r2SCAN+rVV10 predicts that As substituting for Si in SrCu3Si2 (P63/mmc) (1 in 12) (remark: doubtful: it includes the strain energy of another functional's geometry) has a substitution energy of -0.47 eV.

rVV10 gives Te substituting for At in GeBrAt (P3m1) (1 in 9) a substitution energy of 1.22 eV.

r2SCAN meta-GGA predicts that Hf_Zr (site 1 of 3) in Zr6TiC7 (C2/m) (1 in 18) has a substitution energy of -0.14 eV.

PET-OMAD-S (machine-learned potential) gives P_Te in Sc3As2Te (P63/mmc) (1 in 8) a substitution energy of 0.24 eV.

DFT (PBEsol) gives Ga substituting for Al in Ti3Al (Pm-3n) (1 in 8) a substitution energy of -0.51 eV.

r2SCAN+D3(BJ)-ATM gives Al_Ga in In2GaSb3 (P21) (1 in 4) (remark: doubtful: it includes the strain energy of another functional's geometry) a substitution energy of -0.10 eV.

PET-OMat-S (machine-learned potential) gives Sb_S (site 6 of 6) in Cd4Hg3S6Se (P1) (1 in 12) a substitution energy of 1.64 eV.

PET-OMat-S+D3(BJ) (machine-learned potential) gives Sb_Se in ordered Cd0.25Hg0.75Se0.25Te0.75 (R3m) (1 in 4) a substitution energy of 1.13 eV.